Calculated properties

formula & symmetry & theory & result \\
\hline
Ba2Mg4GeSi3 & P-4m2, #115 & DFT-r2SCAN & mean Bader charge (Ba) 1.20 e; mean Bader charge (Mg) 1.50 e; mean Bader charge (Ge) -1.47 e; mean Bader charge (Si) -2.31 e \\
ordered Hf0.5Ti0.5Pd7 & P4/mmm, #123 & DFT-r2SCAN & mean Bader charge (Hf) 1.87 e; mean Bader charge (Ti) 1.62 e; mean Bader charge (Pd) -0.25 e \\
Gd2CF2 & P-3m1, #164 & DFT-r2SCAN & mean Bader charge (Gd) 1.92 e; mean Bader charge (C) -2.16 e; mean Bader charge (F) -0.84 e \\
C30H24CoN4O14 & P-1, #2 & r2SCAN+rVV10 & mean Bader charge (N) -0.72 e; mean Bader charge (H) 0.26 e; mean Bader charge (Co) 1.45 e; mean Bader charge (C) 0.34 e; mean Bader charge (O) -1.08 e \\
BaCaMgP2 & Cmc21 & r2SCAN+rVV10 & mean Bader charge (Ba) 1.34 e; mean Bader charge (Ca) 1.40 e; mean Bader charge (Mg) 1.57 e; mean Bader charge (P) -2.16 e \\
Mg-Au-Ga compound MgAuGa & F-43m, #216 & DFT-r2SCAN & mean Bader charge (Mg) 1.59 e; mean Bader charge (Au) -1.81 e; mean Bader charge (Ga) 0.21 e \\
Ba-Ag-In compound Ba3Ag4In2 & C2/m, #12 & DFT-r2SCAN & mean Bader charge (Ba) 1.22 e; mean Bader charge (Ag) -0.76 e; mean Bader charge (In) -0.31 e \\
Rb2Pb2Se2S & C2/m & r2SCAN+rVV10 & mean Bader charge (Rb) 0.80 e; mean Bader charge (Pb) 0.82 e; mean Bader charge (Se) -1.02 e; mean Bader charge (S) -1.21 e \\
Y-Sc-Ir compound Y5ScIr6 & Cmmm, #65 & DFT-r2SCAN & mean Bader charge (Y) 1.69 e; mean Bader charge (Sc) 1.65 e; mean Bader charge (Ir) -1.68 e \\
Bi2V3(PO4)6 & P1, #1 & r2SCAN+U & mean Bader charge (Bi) 2.12 e; mean Bader charge (V) 2.32 e; mean Bader charge (P) 3.89 e; mean Bader charge (O) -1.44 e \\
Zr5Ge3P & P63/mcm, #193 & DFT-r2SCAN & mean Bader charge (Zr) 1.31 e; mean Bader charge (Ge) -1.68 e; mean Bader charge (P) -1.52 e \\
NaMnBr2Cl & Cmcm, #63 & r2SCAN+U+rVV10 & mean Bader charge (Na) 0.89 e; mean Bader charge (Mn) 1.40 e; mean Bader charge (Br) -0.75 e; mean Bader charge (Cl) -0.80 e \\
Nb-Pd-Pt compound NbPd6Pt2 & C2/m, #12 & DFT-r2SCAN & mean Bader charge (Nb) 1.67 e; mean Bader charge (Pd) -0.12 e; mean Bader charge (Pt) -0.48 e \\
GeTe2O6 & C2/c, #15 & DFT-r2SCAN & mean Bader charge (Ge) 2.50 e; mean Bader charge (Te) 2.45 e; mean Bader charge (O) -1.23 e \\
HfCoP (hafnium cobalt phosphide) & Pnma, #62 & DFT-r2SCAN & mean Bader charge (Hf) 1.63 e; mean Bader charge (Co) -0.26 e; mean Bader charge (P) -1.38 e \\
Y-Pd-Pt compound Y3PdPt & P-1, #2 & DFT-r2SCAN & mean Bader charge (Y) 1.49 e; mean Bader charge (Pd) -2.04 e; mean Bader charge (Pt) -2.41 e \\
La-Mg-In compound La12MgIn3 & P4/mmm, #123 & DFT-r2SCAN & mean Bader charge (La) 0.48 e; mean Bader charge (Mg) -0.61 e; mean Bader charge (In) -1.72 e \\
C20H14F4I2N2O4 & P-1, #2 & r2SCAN+rVV10 & mean Bader charge (C) 0.42 e; mean Bader charge (H) 0.08 e; mean Bader charge (O) -1.18 e; mean Bader charge (N) -1.31 e; mean Bader charge (I) 0.30 e; mean Bader charge (F) -0.68 e \\
CsTlBr2 (cesium thallium bromide) & R-3m, #166 & r2SCAN+rVV10 & mean Bader charge (Cs) 0.83 e; mean Bader charge (Tl) 0.68 e; mean Bader charge (Br) -0.75 e \\
magnesium nitrate & Pca21, #29 & DFT-r2SCAN & mean Bader charge (Mg) 1.79 e; mean Bader charge (N) 0.94 e; mean Bader charge (O) -0.61 e \\
CuNiF5 (copper nickel fluoride) & Immm, #71 & r2SCAN+U & mean Bader charge (Cu) 1.81 e; mean Bader charge (Ni) 1.57 e; mean Bader charge (F) -0.68 e \\
Rb3AgTe2 & R-3c & r2SCAN+rVV10 & mean Bader charge (Rb) 0.78 e; mean Bader charge (Ag) -0.13 e; mean Bader charge (Te) -1.10 e \\
ordered MgTe0.5Se0.5 & R-3m, #166 & DFT-r2SCAN & mean Bader charge (Mg) 1.67 e; mean Bader charge (Te) -1.64 e; mean Bader charge (Se) -1.70 e \\
Pd2CuSb (palladium copper antimonide) & Fm-3m, #225 & DFT-r2SCAN & mean Bader charge (Pd) -0.36 e; mean Bader charge (Cu) 0.25 e; mean Bader charge (Sb) 0.48 e \\
C13H10Cl2N2PdS & P-1, #2 & r2SCAN+rVV10 & mean Bader charge (N) -0.58 e; mean Bader charge (H) 0.08 e; mean Bader charge (Pd) 0.58 e; mean Bader charge (C) 0.04 e; mean Bader charge (S) 0.11 e; mean Bader charge (Cl) -0.42 e \\
CuNiFeF6 (copper nickel iron fluoride) & P42nm, #102 & r2SCAN+U & mean Bader charge (Cu) 1.36 e; mean Bader charge (Ni) 1.51 e; mean Bader charge (Fe) 1.70 e; mean Bader charge (F) -0.76 e \\
Zn3(AsO4)2 & C2/c & DFT-r2SCAN & mean Bader charge (Zn) 1.40 e; mean Bader charge (As) 2.85 e; mean Bader charge (O) -1.24 e \\
Zr-Co-Pt compound Zr5Co2Pt & I4/mcm, #140 & DFT-r2SCAN & mean Bader charge (Zr) 1.24 e; mean Bader charge (Co) -1.79 e; mean Bader charge (Pt) -2.62 e \\
Ba-Mg-Ag compound Ba2MgAg7 & P-4m2, #115 & DFT-r2SCAN & mean Bader charge (Ba) 1.29 e; mean Bader charge (Mg) 1.31 e; mean Bader charge (Ag) -0.55 e \\
CuMn3Sn2S8 (copper manganese tin sulfide) & R3m, #160 & DFT-r2SCAN & mean Bader charge (Cu) 0.62 e; mean Bader charge (Mn) 1.30 e; mean Bader charge (Sn) 1.60 e; mean Bader charge (S) -0.97 e \\
cubic Yb4As3 & - & r2SCAN+rVV10 & mean Bader charge (Yb) 1.41 e; mean Bader charge (As) -1.88 e \\
Ra2OI2 & Ibam, #72 & r2SCAN+rVV10 & mean Bader charge (Ra) 1.54 e; mean Bader charge (O) -1.48 e; mean Bader charge (I) -0.80 e \\